Q: What does r2SCAN meta-GGA give for Zr2Ni4GaSb (P-3m1) (-2% uniaxial strain along [1-100])?
A: The volume is 15.0 Å³ per atom.

Task: estimate the r2SCAN meta-GGA result for Co2Rh3NiAl6 (Pm).
Answer: volume 12.4 Å³ per atom